[r²SCAN-D4//ωB97X-D3(BJ)] polar dissociation of an isolated Fe(CO)3(PH3) molecule to Fe(CO)3⁻ and PH3⁺ by electron impact (remark: not checked against measurements; a ground state's spin is unsure): thermodynamic threshold (T = 0 K) = 9.08 eV
[PBE0-D3(BJ)//ωB97X-D3(BJ)] gas-phase ion-pair formation e⁻ + InCl3(NHMe2) → InCl3⁻ + HNMe2⁺ + e⁻ (remark: not checked against measurements): thermodynamic threshold (T = 0 K) = 7.07 eV
[PBE0-D3(BJ)//ωB97X-D3(BJ)] dissociative attachment process e + TiHCl2 → Cl + TiHCl⁻ in the gas phase (remark: not checked against measurements; a ground state's spin is unsure): thermodynamic threshold (T = 0 K) = 3.60 eV
[ωB97M-V//ωB97X-D3(BJ)] gas-phase dissociative electron attachment e⁻ + (CH2SiH2)2 → C2H7Si2 (SMILES [CH]1[SiH2]C[SiH2]1) + H⁻, parent molecule: 1,3-disilacyclobutane (remark: not checked against measurements): thermodynamic threshold (T = 0 K) = 3.43 eV
[PBE0-D3(BJ)//ωB97X-D3(BJ)] gas-phase ion-pair formation e⁻ + YCl3(OMe2) → YCl3⁻ + Me2O⁺ + e⁻ (remark: not checked against measurements): thermodynamic threshold (T = 0 K) = 9.42 eV
[CCSD(T)//ωB97X-D3(BJ)] gas-phase dissociative ionization e⁻ + AlH2(NHMe) → AlH(NHMe)⁺ + H + 2 e⁻ (remark: not checked against measurements): thermodynamic threshold (T = 0 K) = 10.40 eV
[B2GP-PLYP-D3(BJ)//ωB97X-D3(BJ)] gas-phase dissociative ionization e⁻ + GaMe(NHMe) → Ga(NHMe)⁺ + CH3 + 2 e⁻ (remark: not checked against measurements): thermodynamic threshold (T = 0 K) = 8.96 eV
[B2GP-PLYP-D3(BJ)//ωB97X-D3(BJ)] gas-phase dissociative ionization e⁻ + PhEt → Ph⁺ + C2H5 + 2 e⁻, parent molecule: ethylbenzene (remark: this method's mean absolute error is over its lab check's limit): thermodynamic threshold (T = 0 K) = 12.46 eV
[PBE0-D3(BJ)//ωB97X-D3(BJ)] gas-phase DEA channel InCl2(NH2) + e⁻ → InCl2⁻ + NH2 (remark: not checked against measurements): thermodynamic threshold (T = 0 K) = -0.43 eV
[B2GP-PLYP-D3(BJ)//ωB97X-D3(BJ)] gas-phase dissociative ionization e⁻ + GaCl2(SMe) → GaCl(SMe)⁺ + Cl + 2 e⁻ (remark: not checked against measurements): thermodynamic threshold (T = 0 K) = 11.54 eV
[r²SCAN-D4//ωB97X-D3(BJ)] the gas-phase dissociative ionization e⁻ + Me2S2 → SMe⁺ + SMe + 2 e⁻, parent molecule: dimethyl disulfide (remark: not checked against measurements): thermodynamic threshold (T = 0 K) = 11.71 eV
[PBE0-D3(BJ)//ωB97X-D3(BJ)] dissociative attachment process e + SiCl3(NiPr2) → Cl + SiCl2(NiPr2)⁻ in the gas phase (remark: not checked against measurements): thermodynamic threshold (T = 0 K) = 2.47 eV
[PBE0-D3(BJ)//ωB97X-D3(BJ)] gas-phase dissociative ionization e⁻ + EtCOMe → CH3CO⁺ + C2H5 + 2 e⁻, parent molecule: 2-butanone: thermodynamic threshold (T = 0 K) = 10.48 eV
[CCSD(T)//ωB97X-D3(BJ)] the gas-phase dissociative electron attachment e⁻ + VH3 → VH2 + H⁻ (remark: not checked against measurements): thermodynamic threshold (T = 0 K) = 1.58 eV
[ωB97M-V//ωB97X-D3(BJ)] gas-phase ion-pair formation e⁻ + Zr(NHMe)4 → Zr(NHMe)3⁺ + NHMe⁻ + e⁻ (remark: not checked against measurements): thermodynamic threshold (T = 0 K) = 8.90 eV
[PBE0-D3(BJ)//ωB97X-D3(BJ)] gas-phase DEA channel InCl2(AsH3) + e⁻ → InCl2⁻ + AsH3 (remark: not checked against measurements): thermodynamic threshold (T = 0 K) = -2.83 eV
[CCSD(T)//ωB97X-D3(BJ)] the gas-phase ion-pair formation e⁻ + nOctSH → CH3CH2CH2CH2CH2CH2CH2CH2S⁺ (rearranged) + H⁻ + e⁻, parent molecule: 1-octanethiol (remark: not checked against measurements): thermodynamic threshold (T = 0 K) = 9.54 eV
[PBE0-D3(BJ)//ωB97X-D3(BJ)] gas-phase dissociative ionization e⁻ + ZnEt(NEtMe) → ZnEt + NEtMe⁺ (rearranged) + 2 e⁻ (remark: not checked against measurements): thermodynamic threshold (T = 0 K) = 8.07 eV
[PBE0-D3(BJ)//ωB97X-D3(BJ)] In⁺ production in the gas phase through e⁻ + InH → In⁺ + H + 2e⁻ (remark: not checked against measurements): thermodynamic threshold (T = 0 K) = 8.19 eV
[CCSD(T)//ωB97X-D3(BJ)] the gas-phase dissociative ionization e⁻ + Ru(O)H → RuO + H⁺ + 2 e⁻ (remark: not checked against measurements; some of this molecule's thresholds have a large triples correction): thermodynamic threshold (T = 0 K) = 16.38 eV
[r²SCAN-D4//ωB97X-D3(BJ)] the gas-phase dissociative electron attachment e⁻ + SiBr2I → SiBrI⁻ + Br (remark: not checked against measurements): thermodynamic threshold (T = 0 K) = 0.77 eV
[CCSD(T)//ωB97X-D3(BJ)] the gas-phase dissociative electron attachment e⁻ + Al(OAc)2 → Al(OAc) + OAc⁻ (remark: not checked against measurements): thermodynamic threshold (T = 0 K) = 0.67 eV
[CCSD(T)//ωB97X-D3(BJ)] gas-phase dissociative electron attachment e⁻ + LaMe → La + CH3⁻ (remark: not checked against measurements; spin-contaminated; an atom's spin-orbit lowering may be too small): thermodynamic threshold (T = 0 K) = 2.60 eV
[r²SCAN-D4//ωB97X-D3(BJ)] the gas-phase dissociative electron attachment e⁻ + IrCp(CO)(PMe3) → Ir(CO)(PMe3)⁻ + Cp (remark: not checked against measurements): thermodynamic threshold (T = 0 K) = 2.87 eV